r²SCAN predicts that a (10-2)-oriented surface of CaFeF5 (calcium iron fluoride) (#14) has an E_vac − E_VBM of 7.6 eV.